Simulation summary

We ran harmonic transition-state theory on r²SCAN+rVV10//rev-vdW-DF2 on the surface reaction Al(CH3)3Cl_ads → Al(CH3)2Cl_ads + CH3_ads over Rh(111) (remark: the same calculation in rev-vdW-DF2 missed its lab check on barriers; an earlier saddle may be higher; the slab's lower magnetic state isn't used) and found that its log10 of the backward rate constant in s⁻¹ (300 °C, per site at unit coverages) is -0.9.
When Sc-substituted GaN in the layered hexagonal phase, kept flat, with Sc at 41.7% cation-site occupancy (wz (0001) in-plane lattice, ε∥ = +2%, 1 SQS, Ga28Sc20N48) is calculated with DFT-PBEsol (remark: not checked against measurements), the lattice constant a is 3.398 Å and the lattice constant c is 4.641 Å.
We ran ωB97M-V//ωB97X-D3(BJ) on gaseous C2H5F (name: fluoroethane) and found that its change in the cation's energy on relaxing from the neutral's geometry is -0.80 eV.
We ran DD-RSH-CAM on the point defect B_O in rhombohedral BaTiO3 (R3m, no. 160) (remark: an unsure finite-size correction) and found that its transition level above valence band (+5/+4) is 3.53 eV and its transition level below conduction band (+5/+4) is 1.77 eV.
When C (Fd-3m, no. 227) ((111)[11-2] shear with a fixed superimposed hydrostatic pressure of 4 GPa, other stresses relaxed to their hydrostatic values, stress and strain in excess of the hydrostatic preload) is calculated with DFT-PBEsol (remark: not checked against measurements), the ideal shear strength (first peak of the true stress) is 93.5 GPa and the engineering shear strain at the peak stress is 31.5 %.
We ran transition-state theory on r²SCAN+rVV10 on the etch step (*O)3Si(CH3) + H2O(g) → (*O)3Si(OH) + CH4(g) (H2O replacing CH3) on α-cristobalite SiO2(101) with 4.9 Si-CH3 per nm² (1.63 nm² cell) (remark: this method missed its lab check on barriers) and found that its log10 of the rate of crossing the barrier in s⁻¹ (from the gas at 1 Torr, per free site, 25 °C) is -29.6, its log10 of the rate of crossing the barrier in s⁻¹ (from the gas at 1 Torr, per free site, 250 °C) is -16.1, its log10 of the rate of crossing the barrier in s⁻¹ (from the gas at 1 Torr, per free site, 600 °C) is -8.8, its log10 of the rate constant of crossing the barrier in s⁻¹ (from the adsorbed state, 25 °C) is -25.4, its log10 of the rate constant of crossing the barrier in s⁻¹ (from the adsorbed state, 250 °C) is -9.5 and its log10 of the rate constant of crossing the barrier in s⁻¹ (from the adsorbed state, 600 °C) is -1.1.
We ran LC-ωPBE-D3(BJ)/SMD//B3LYP-D4 on the aqueous reaction Si(NH2)2(OH)-NHSiH3 + HF + HCl (Si–N cleavage, silicon nitride cluster model) (associative mechanism, 3 additional explicit waters, preformed etchant complex at 1 mol/L) (remark: this method missed its lab check; probably overstates the barrier, as another protonated group would leave first; ωB97M-V's Si-N barriers are far below those from measured etch rates) and found that its Gibbs energy barrier at 25 °C (largest rise from the reactants or any minimum reached first) is 40.0 kJ/mol and its log10 of the Eyring rate per bond in s⁻¹ (25 °C, 1 mol/L of preassociated etchant) is 5.8.
We ran DFT-r2SCAN on an O atom (bonded to 3 In and 1 Zn; 3.17 Å from the defect) at an O vacancy holding two H (charge 0; as two H on metals; the missing O was bonded to 1 In and 3 Zn; nearest metals Zn at 1.9 Å, Zn at 2.1 Å, In at 2.1 Å, Zn at 2.8 Å and Zn at 3.3 Å) in a-InGaZnO (In:Ga:Zn = 3:1:1) (remark: such values missed their lab check; a learned potential made the glass) and found that its quadrupole coupling C_Q of ¹⁷O is 2.63 MHz and its field-gradient asymmetry η is 0.87.
When the point defect Au_i in beta-Si3N4 (Q = -2, S = 1/2, point group ~Cs) is calculated with DD-PBE0 on HSE06 geometries (remark: this charge is never the stable one), the net spin on all the Au atoms is 0.09 electrons, the net spin on all the N atoms is 0.37 electrons and the net spin on all the Si atoms is 0.54 electrons.
We ran HSE06 on r²SCAN geometries on a Ga atom (neighbours O at 1.81, 1.84, 1.88 and 1.89 Å; nearest metal In at 3.01 Å; 1.97 Å from the defect) at an O vacancy (charge +1; the missing O was bonded to 3 Ga; nearest metals Ga at 1.9 Å, Ga at 2.0 Å, Ga at 2.5 Å, In at 3.2 Å and Ga at 3.3 Å) in amorphous indium-gallium oxide (1:2 In:Ga) (remark: not checked against measurements; a learned potential made the glass; it may ionize in a larger cell; this method's Ga and In couplings were 30 to 70% too small in two measured radicals; the isotropic part lacks core polarization; this form is never the stable one in HSE06) and found that its isotropic ⁶⁹Ga hyperfine coupling is 120 MHz, its principal ⁶⁹Ga hyperfine value (smallest in size) is 113 MHz, its principal ⁶⁹Ga hyperfine value (middle in size) is 114 MHz and its principal ⁶⁹Ga hyperfine value (largest in size) is 133 MHz.
When cyclo[CCCH2CH2CCCH2CH2]* → cyclo[CCCH2CH2CCCH2CH]* + H* on Ir(211) is calculated with r²SCAN+rVV10//rev-vdW-DF2 (remark: not checked against measurements), the reaction energy (each species adsorbed separately) is -0.56 eV.
When the reaction CH2CO* → CHCO* + H* on Co(0001) is calculated with harmonic transition-state theory on r²SCAN+rVV10//rev-vdW-DF2 (remark: the same calculation in rev-vdW-DF2 missed its lab check on barriers), the log10 of the forward rate constant in s⁻¹ (200 °C) is 11.1, the log10 of the forward rate constant in s⁻¹ (300 °C) is 11.4, the log10 of the forward rate constant in s⁻¹ (400 °C) is 11.7, the log10 of the backward rate constant in s⁻¹ (300 °C, per site at unit coverages) is 5.2 and the log10 of the reaction probability per collision from the gas (300 °C) is 0.0.
When wurtzite-type AlN with scandium substituted on 16.7% of the cation sites ((0001) monodomain film, in-plane biaxial strain -2%, a single quasi-random Al40Sc8N48 configuration) is calculated with r²SCAN+rVV10 (remark: not checked against measurements), the piezoelectric constant e33 is 1.46 C/m², the piezoelectric constant e31 is -0.76 C/m², the piezoelectric constant e15 is -0.44 C/m² and the piezoelectric constant e31,f of a clamped film is -1.31 C/m².
When the point defect Ni_Al in Ni5Al3 (Cmmm, no. 65) (Wyckoff multiplicity 4, site symmetry m2m, a < b) is calculated with r²SCAN + dilute-defect thermodynamics (remark: not checked against measurements), the effective (Arrhenius) formation energy at 300 °C (stoichiometric crystal) is 1.00 eV, the effective (Arrhenius) formation energy at 300 °C (0.2 at.% excess Al) is 1.44 eV and the effective (Arrhenius) formation energy at 300 °C (0.2 at.% excess Ni) is 0.57 eV.
When the gas-phase EI fragmentation pathway IrO2(OH) + e⁻ → IrO(OH) + O⁺ + 2e⁻ is calculated with CCSD(T)//ωB97X-D3(BJ) (remark: not checked against measurements; some of this molecule's thresholds have a large triples correction), the thermochemical threshold energy at 0 K is 18.02 eV.
We ran rev-vdW-DF2 on hcp Hf (P63/mmc) and found that its shortest Hf-Hf distance is 3.113 Å.